Within PBEsol, ullmannite-type PdSbS (P213) is found to have a calculated E<sub>gap</sub> of 0.0 eV.
rubidium dichloroiodide (R-3m) (in the CsICl<sub>2</sub> lattice) was studied in PBEsol0, where its calculated E<sub>gap</sub> equals 3.9 eV.
LaPd<sub>2</sub> (P6/mmm) was studied in LDA (VWN), where its calculated E<sub>gap</sub> equals 0.0 eV.
As measured, PbS (phase not stated) has a band gap of 0.41 eV (direct, bulk). Within r2SCAN+SOC, lead sulfide (P6<sub>3</sub>/mmc) is found to have a calculated E<sub>gap</sub> of 0.0 eV.
Experiment gives unstrained BN (cubic, F-43m) a band gap of 6.5 eV. cubic boron nitride (-2% [110] uniaxial strain) was studied in LDA, where its calculated E<sub>gap</sub> equals 4.3 eV.
In experiments on BeO (P63mc) at ambient pressure, the band gap is 10.6 eV. wurtzite BeO (P63mc) (at 12 GPa) was studied in HSE06@PBE, where its calculated E<sub>gap</sub> equals 10.1 eV.
In the lab, SnO2 (P42/mnm) at ambient pressure shows a band gap of 3.6 eV (bulk). Within GW (G0W0@PBE), rutile tin dioxide (under an applied pressure of 6 GPa) is found to have a calculated E<sub>gap</sub> of 2.8 eV.
Measurements on unstrained SiC (6H, P63mc) find a band gap of 3.0 eV (298 K). Within PBE0@PBE, 6H-SiC (P63mc) (+0.8% uniaxial strain along [0001]) is found to have a calculated E<sub>gap</sub> of 3.5 eV.
Within HSE06, ordered Ta<sub>0.75</sub>Nb<sub>0.25</sub>RuSb (P-43m) is found to have a calculated E<sub>gap</sub> of 1.2 eV.
When RbCl (Fm-3m) is measured, the band gap is 8.2 eV (NaCl type). rock-salt rubidium chloride was studied in PBE0@PBE, where its calculated E<sub>gap</sub> equals 7.1 eV.
When La2O3 (P-3m1) is measured, the band gap is 5.9 eV. Within PBE0@PBE, hexagonal La2O3 (P-3m1) is found to have a calculated E<sub>gap</sub> of 6.5 eV.
Within LDA, ScCuSn (F-43m) is found to have a calculated E<sub>gap</sub> of 0.0 eV.
Au2Na (Fd-3m) (on the lattice of Au2Pb) was studied in PBEsol, where its calculated E<sub>gap</sub> equals 0.0 eV.
As measured, Ga0.5In0.5P (phase not stated) has a band gap of 1.8 eV. ordered Ga<sub>0.5</sub>In<sub>0.5</sub>P (P3m1) was studied in LDA, where its calculated E<sub>gap</sub> equals 0.5 eV.
Within GW (G0W0@PBE), TiNiSi (F-43m) is found to have a calculated E<sub>gap</sub> of 1.1 eV.
Experimentally, MgTiO3 (R-3) has a band gap of 3.7 eV (298 K). Within r2SCAN0, geikielite (MgTiO3) (R-3) is found to have a calculated E<sub>gap</sub> of 6.4 eV.